Simulation summary

compound & symmetry & system & experimental value & theory & result \\
\hline
gamma-cobalt orthosilicate & - & - & bulk modulus = 210 GPa (γ (spinel), 298 K, fitted together with K' = 3.1) & r2SCAN+U & compression modulus 212 GPa \\
HgGa₂SnAs₄ & I4̄, no. 82 & (001) surface plane & - & r2SCAN+rVV10 & γ_surf 0.77 J/m² \\
LaBiZnO₄ & C2/c, no. 15 & - & - & r2SCAN+rVV10 & calculated VBM–CBM gap 2.83 eV \\
Ta & Pm-3n & - & - & DFT (r2SCAN) & formation enthalpy 0.02 eV atom⁻¹ \\
Ti2Mn & I4/mmm & double counting: fixed, bands: pbesol, kelvin: 600 & - & PBEsol+DMFT at 600 K with a fixed double counting, paramagnetic & paramagnetic DMFT band gap 0.0 eV; ratio of the DMFT effective mass to the band mass 1.22; electronic specific heat coefficient γ per formula unit from dynamical mean-field theory 13.3 mJ/(mol K²); largest screened local moment along one axis from paramagnetic DMFT 0.23 μB; largest DMFT instantaneous local moment m_inst along the spin quantisation axis 1.83 μB \\
Ni2Au & P2/c & - & - & DFT (r2SCAN) & formation enthalpy 0.04 eV atom⁻¹ \\
CaCuMgVSe4 & P1 & - & - & DFT (r2SCAN) & ρ_calc 4.58 g/cm3; decomposition energy (negative if stable) 77 meV per atom; cohesion energy 4.05 eV atom⁻¹; D(E_F) 0.16 per eV per atom \\
SrZr₂VN₅ & Pnma, no. 62 & - & - & DFT (r2SCAN) & net magnetic moment μ 0.00 Bohr magnetons per atom \\